DFT results

Rh(CH3C(O)CHC(CH2)O)(acac) adsorbed on Rh(111) precovered with 2.5 I per nm², 1.57 nm² cell, acac: acetylacetonate by rev-vdW-DF2 => net QTAIM charge on the adsorbate -0.52 e, adsorption-induced work function change -0.54 eV, wavenumber of the stiffest harmonic adsorbate mode 3091 cm⁻¹
amorphous Si3N4 film surface with NH2 and NH site densities of 4.3 and 4.3 nm⁻², respectively, reaction N-H* + MoOF4 → N-MoOF3* + HF, in-plane cell area 1.16 nm², pressure of the gas 10 Pa by transition-state theory on optB88-vdW//r2SCAN+rVV10 (remark: r2SCAN+rVV10 missed its lab check on sticking probabilities; its edge-sharing tetrahedra may be unusually reactive; one patch of a glass that a learned potential made; the slab has a lower form; with estimated vibrations) => log10 of the rate constant of the reverse reaction in s⁻¹ at 250 °C 10.3, log10 of the reactive sticking probability at 250 °C 0.0
single adatom of Ru on the W(110) substrate capped with one pseudomorphic Ta layer by transition-state theory on PBEsol with r2SCAN+rVV10's prefactor (remark: not checked against measurements; the added element's arrangement is assumed) => k_hop per path along the easiest direction (T = 25 °C) 0.53 s⁻¹, k_hop per path along the easiest direction (T = 100 °C) 180 s⁻¹, k_hop per path along the easiest direction (T = 250 °C) 130000 s⁻¹, k_hop per path along the easiest direction (T = 400 °C) 5.2e+06 s⁻¹
interstitial H in amorphous In-Ga-Zn oxide (In:Ga:Zn = 2:1:1), 171-atom sample no. 1 by HSE (remark: a learned potential made the glass; the activation energy is too high, to judge by measurements) => long-range diffusion barrier relative to the most stable site, q = +1 1.21 eV
otherwise H-terminated Si(110), reaction SbH3(g) → SbH2* + H* (dissociative adsorption) at two bonded surface atoms (bare Si and bare Si), surface supercell of 1.25 nm² by RPBE//r2SCAN+rVV10 (remark: r2SCAN+rVV10 missed its lab check on barriers) => forward reaction barrier from the adsorbed state 0.08 eV, apparent barrier referenced to separated reactants 0.09 eV, activation energy for the back reaction 2.11 eV
amorphous InGaZnO4 surface with an OH density of 6.9 nm⁻², reaction O-AlEt2* + H2O → O-AlEt(OH)* + C2H6 (co-reactant's ligand exchange; following O-H* + AlEt3 → O-AlEt2* + C2H6; the grafted Al is bonded to one O and one OH of the surface), surface supercell of 1.16 nm² by r2SCAN+rVV10 (remark: one patch of a glass that a learned potential made; the reference surface relaxed to a lower form) => new Al-O bond length in the product 1.74 Å, new H-O bond length in the product 0.98 Å
an adlayer of CO on Mo(111), 1.2 nm² cell by optB88-vdW//rev-vdW-DF2 (remark: lies above a mixture of thinner and denser layers in rev-vdW-DF2) => integral adsorption energy per adsorbate at 17.5 nm⁻² (negative if bound) -1.05 eV
bare amorphous Al2O3 substrate, C atom (in CH3; bonded to 3 H, and to Al of the surface) of reacted AlMe3 (split into C2H6Al (on Al and O) and CH3 (on Al)), 0.90 nm⁻² coverage by r2SCAN on r2SCAN+rVV10 geometries (remark: one small patch, and a learned potential made the glass; other products may be lower) => Bader charge on C in the ground state -0.60 e, final-state partial charge on C from Bader analysis, including the charge of the core hole -1.33 e, adsorbate Bader electron gain in the core-hole state (overstates charge transfer) 0.17
amorphous SiO2 with 4.1 OH per nm², reaction O-H* + SiMe(OMe)3 → O-SiMe(OMe)2* + MeOH (first ligand exchange), 1.45 nm² cell by HSE06-D3(BJ)//r2SCAN+rVV10 (remark: one patch of a glass that a learned potential made) => vacuum-aligned lowest empty level of the slab after reaction and purge of any gaseous product -1.43 eV
wurtzite AlN with Gd on 41.7% of the cation sites, stress-free, one quasi-random Al28Gd20N48 cell by r²SCAN => static dielectric constant perpendicular to c at fixed strain 11.87, εzz (static, z ∥ c) at constant strain 14.29
Al3 N4 Y1 (Cm), Cu-for-Y substitution, ordered alloy, at the chemical-potential limit that minimizes the defect formation energy, μ_Cu = 0 eV and μ_Y = -2.89 eV referenced to the elements by r2SCAN with HSE06 band edges (remark: the host itself is unstable; the chemical potentials are unsure; not checked against measurements) => formation energy at the VBM for charge state +3 -0.58 eV, formation energy at the VBM for charge state +2 -0.24 eV, formation energy at the VBM for charge state +1 0.62 eV, formation energy at the VBM for charge state 0 1.47 eV, formation energy at the VBM for charge state -1 3.26 eV, formation energy at the VBM for charge state -2 6.22 eV
O2 adsorbed on Ru(0001) precovered with 2.9 C2H5 per nm², 1.02 nm² cell by optB88-vdW//rev-vdW-DF2 (remark: the same calculation in rev-vdW-DF2 missed its lab check on clean surfaces; an adsorbed state may be short-lived; it may split as it lands; the search may have missed a lower arrangement of the layer) => adsorption energy ΔE_ads (exothermic negative) -2.33 eV